First-principles data

With PBE, we obtain for rhombohedral Zr3Si3N8 [R-3m, #166] an electron effective mass of 0.52 m_e.

Calculations on α-quartz GeO2 [P3221] (+0.75% uniaxial strain along [1-100]) with WC yield an electron effective mass of 0.40 m_e.

Calculations on MgZnO2 [P3m1] (-3.6% biaxial strain in the (0001) plane, other dimensions held) with PBEsol yield an electron effective mass of 0.28 m_e.

Calculations on 2H-tungsten(IV) selenide (strained +3% in shear between [1-100] and [0001]) with PBE+D3(BJ) (remark: doubtful) yield an electron effective mass of 0.45 m_e.

Calculations on monoclinic MoSSe [Cm, #8] (+1.5% (100) biaxial strain) with vdW-DF2 yield an electron effective mass of 0.71 m_e.

Calculations on zinc-blende beryllium monosulfide [F-43m, #216] (uniaxial [001] strain of -3%, laterally clamped) with PBEsol+D3(BJ)-ATM yield an electron effective mass of 0.36 m_e.

With PBEsol, we obtain for Na2CuF4 [P21/c] (+0.75% biaxial strain in the (100) plane) (remark: doubtful) an electron effective mass of 4.32 m_e.

With PBEsol, we obtain for monoclinic NaBiZrTiO6 [Cm, #8] (remark: doubtful) an electron effective mass of 2.27 m_e.

With PBEsol, we obtain for tetragonal Pb2TiSnO6 (lead titanium tin oxide) [P4/mmm, #123] (P = 15 GPa) (remark: doubtful) an electron effective mass of 0.66 m_e.

With GLLB-SC, we obtain for tetragonal lead(II) titanate [P4mm, #99] (remark: doubtful) an electron effective mass of 1.12 m_e.

Calculations on monoclinic potassium indium pyrophosphate [C2, #5] with PBEsol yield an electron effective mass of 0.60 m_e.

With PBEsol, we obtain for orthorhombic TaNbN2 (tantalum niobium nitride) [Imm2, #44] an electron effective mass of 0.46 m_e.

Calculations on trigonal YAlN2 (yttrium aluminum nitride) [P3m1, #156] with PBEsol yield an electron effective mass of 0.25 m_e.

Calculations on monoclinic TaVO5 (tantalum vanadium oxide) [P21/m, #11] (strained +3.38% in shear between [010] and [001]) with PBE (remark: doubtful) yield an electron effective mass of 4.65 m_e.

Calculations on hexagonal InAlO3 (indium aluminum oxide) [P63/mmc, #194] (+2% (10-10) biaxial strain) with PBE yield an electron effective mass of 0.25 m_e.

With LDA, we obtain for tetragonal SrAl2HfO6 (strontium aluminum hafnium oxide) [I-42m, #121] an electron effective mass of 1.11 m_e.

With PBEsol, we obtain for Zr2N2S [P63/mmc] an electron effective mass of 0.42 m_e.

Calculations on orthorhombic NaZnHCl2 [Pmmm, #47] (P = 20 GPa) with PBEsol yield an electron effective mass of 0.68 m_e.

With PBE+D2, we obtain for ZrCl4 [P2/c] (remark: doubtful) an electron effective mass of 3.22 m_e.

Calculations on rhombohedral SnGe4S3Te2 [R3m, #160] with rev-vdW-DF2 yield an electron effective mass of 0.34 m_e.

With PBEsol, we obtain for rhombohedral PbFe2HfO6 (lead iron hafnium oxide) [R3, #146] (remark: doubtful) an electron effective mass of 7.04 m_e.

With PBE, we obtain for monoclinic copper diphosphide [P21/c, #14] (strained +2.25% in shear between [010] and [001]) (remark: doubtful) an electron effective mass of 0.38 m_e.

With PBEsol, we obtain for orthorhombic CsRb5Au2Ge8 (cesium rubidium gold germanide) [Pmm2, #25] (-1.6% (001) biaxial strain) an electron effective mass of 0.60 m_e.

With rev-vdW-DF2, we obtain for tetragonal CsGeBrI2 [P4/mmm, #123] an electron effective mass of 0.08 m_e.

With PBEsol, we obtain for cubic KSrHfBiO6 [F-43m, #216] (+2.25% biaxial (001) strain at constant perpendicular cell length) an electron effective mass of 0.28 m_e.

Calculations on hexagonal KSnP (potassium tin phosphide) [P63mc, #186] with r2SCAN (remark: doubtful) yield an electron effective mass of 0.34 m_e.

Calculations on CdMnSeTe [R3m] (-1% uniaxial strain along [0001]) with PBEsol (remark: not the ground state; doubtful) yield an electron effective mass of 0.74 m_e.

With PBE, we obtain for orthorhombic Sn2ZrTiO6 (tin zirconium titanium oxide) [Pmm2, #25] (remark: doubtful) an electron effective mass of 0.34 m_e.

With PW91, we obtain for LaAlLu2O6 [Amm2] an electron effective mass of 0.54 m_e.

With LDA, we obtain for Ge3N4 [P31c] (+1.5% biaxial strain in the (0001) plane) an electron effective mass of 0.25 m_e.

With LDA, we obtain for Mg2CdHg2Te5 [I-4m2] an electron effective mass of 0.06 m_e.

Calculations on ScAlN2 [P4/mmm] (+0.8% biaxial strain in the (110) plane) with r2SCAN yield an electron effective mass of 0.28 m_e.